Calculated properties

amorphous Ga-Zn oxide (Ga:Zn = 1:5), Zn atom (bonded to 4 O; 3.33 Å from the defect) at an O vacancy (charge +2; the missing O was bonded to 2 Ga and 1 Zn; nearest metals Ga at 1.9 Å, Zn at 2.2 Å, Zn at 3.3 Å, Zn at 3.5 Å and Zn at 3.5 Å) / HSE06 on r2SCAN geometries (remark: such values missed their lab check; a learned potential made the glass; includes a lasting rearrangement of the glass) / quadrupole coupling C_Q of ⁶⁷Zn 11.8 MHz
amorphous oxide of In and Zn in the atomic ratio 1:2, Zn atom (bonded to 4 O; 2.53 Å from the defect) at an O vacancy (charge +2; the missing O was bonded to 2 In and 2 Zn; nearest metals In at 2.4 Å, In at 2.4 Å, Zn at 2.5 Å, Zn at 2.5 Å and Zn at 2.8 Å) / HSE06 on r2SCAN geometries (remark: such values missed their lab check; a learned potential made the glass; includes a lasting rearrangement of the glass) / quadrupole coupling C_Q of ⁶⁷Zn -14.2 MHz
amorphous mixed oxide of indium, gallium and zinc in the atomic proportions 2:1:2, Zn atom (bonded to 4 O at 1.86 to 2.02 Å), melt-quench model no. 7, without defects / LAK on r2SCAN geometries (remark: such values missed their lab check; a learned potential made the glass) / quadrupole coupling C_Q of ⁶⁷Zn 30.1 MHz
amorphous Ga-Zn oxide (Ga:Zn = 2:1), Zn atom (bonded to 4 O; 2.65 Å from the defect) at interstitial H (charge -1; as H on metal; nearest metals Ga at 1.7 Å, Ga at 1.8 Å, Zn at 2.7 Å, Zn at 3.0 Å and Ga at 3.1 Å) / LAK on r2SCAN geometries (remark: such values missed their lab check; a learned potential made the glass; usually not the lowest form at this charge) / quadrupole coupling C_Q of ⁶⁷Zn 23.8 MHz
amorphous mixed oxide of indium, gallium and zinc in the atomic proportions 5:1:6, Zn atom (bonded to 5 O; 2.47 Å from the defect) at interstitial H (charge +1; as a hydroxyl; nearest metals Zn at 2.5 Å, Zn at 2.5 Å, Zn at 2.5 Å, Zn at 2.6 Å and Zn at 2.8 Å) / HSE06 on r2SCAN geometries (remark: such values missed their lab check; a learned potential made the glass; includes a lasting rearrangement of the glass) / quadrupole coupling C_Q of ⁶⁷Zn 17.3 MHz
amorphous oxide of Ga and Zn in the atomic ratio 1:2, Zn atom (bonded to 5 O at 1.95 to 2.26 Å), melt-quench model no. 4, without defects / LAK on r2SCAN geometries (remark: such values missed their lab check; a learned potential made the glass) / quadrupole coupling C_Q of ⁶⁷Zn 22.4 MHz
amorphous oxide of In and Zn in the atomic ratio 1:5, Zn atom (bonded to 4 O; 3.90 Å from the defect) at interstitial H (charge -1; as H on metal; nearest metals Zn at 1.7 Å, Zn at 1.7 Å, Zn at 1.7 Å, Zn at 3.3 Å and Zn at 3.4 Å) / LAK on r2SCAN geometries (remark: such values missed their lab check; a learned potential made the glass; usually not the lowest form at this charge) / quadrupole coupling C_Q of ⁶⁷Zn 14.1 MHz
amorphous mixed oxide of indium, gallium and zinc in the atomic proportions 2:1:3, Zn atom (bonded to 4 O; 2.66 Å from the defect) at an O vacancy holding two H (charge 0; as two H on metals; the missing O was bonded to 4 In; nearest metals In at 2.2 Å, In at 2.3 Å, In at 2.4 Å, In at 2.8 Å and Zn at 3.0 Å) / LAK on r2SCAN geometries (remark: such values missed their lab check; a learned potential made the glass; the sign means little, as η is near 1) / quadrupole coupling C_Q of ⁶⁷Zn -24.9 MHz